Calculated properties

compound & symmetry & case & functional & result & expt. \\
\hline
Cr$_2$MoO$_6$ & P4$_2$/mnm, #136 & - & HSE06 & calculated smallest valence-to-conduction band separation at the same k-point 2.46 eV; volumetric mass density 5.34 g/cm3 & - \\
LiBaP$_7$ & P2$_1$3, #198 & - & r2SCANh & formation enthalpy -0.53 eV atom⁻¹ & - \\
LiHf$_2$Al$_3$ & R$\bar{3}$m, #166 & - & r²SCAN & shear modulus 85.9 GPa; Young's modulus E 204 GPa & - \\
calcium ferrite & I$\bar{4}$, #82 & - & PBE & total magnetic moment per atom 0.00 μB/atom & - \\
YCu$_3$S$_3$ & R$\bar{3}$, #148 & - & HSE06 & calculated smallest valence-to-conduction band separation at the same k-point 2.56 eV; volumetric mass density 5.00 g/cm3; energy relative to competing phases -12 meV/atom & YCu3S3 (trigonal, P-3): band gap = 1.78 eV (conductivity), density = 4.9 g/cm³ (X-ray) \\
chromium(II) orthosilicate & Fddd, #70 & - & HSE06 & total magnetic moment per atom 0.00 μB/atom & - \\
Pb$_3$SnO$_2$F$_4$ & P2$_1$/m, #11 & - & PBE & volumetric mass density 7.00 g/cm3; energy relative to competing phases 39 meV/atom; crystal binding energy relative to isolated atoms 4.16 eV atom⁻¹ & - \\
Mo$_2$TcO$_8$ & C2/m, #12 & - & r2SCAN+rVV10 & largest local moment 1.49 Bohr magnetons; magnetization 0.00 T; energy by which FM order is favored over the best competing order -94.2 meV per magnetic atom & - \\
P2NCl7 & C2/c & - & r2SCAN+D4 & volumetric mass density 1.95 g/cm3; energy relative to competing phases 22 meV/atom & - \\
LaIn2 & Imma & no spin & r²SCAN & shear modulus 31 GPa; Young's modulus E 79 GPa & - \\
MnPdO$_3$ & R$\bar{3}$, #148 & - & r2SCAN+U & atomic volume 10.6 Å³/atom & - \\
KTiCl3 & C2/c & - & r2SCAN+U+rVV10 & largest local moment 1.49 Bohr magnetons; magnetization 0.00 T; energy by which FM order is favored over the best competing order -127 meV per magnetic atom & - \\
rhenium ditelluride & P$\bar{1}$, #2 & - & r2SCAN+rVV10 & calculated E$_g$ 0.55 eV & - \\
V8O & P42/mnm & - & a learned potential, Reuss's bound at 300 K, on a structure that the potential relaxed and DFT didn't & K$_R$ (300 K, MLIP) 181.5 GPa & - \\
Rb$_2$LiAlF$_6$ & P$\bar{3}$m1, #164 & - & r²SCAN & atomic volume 14.6 Å³/atom & - \\
Zn$_2$Mo$_3$O$_8$ & R3m, #160 & spin-paired calculation & r²SCAN & shear modulus 58 GPa; Young's modulus E 155 GPa & - \\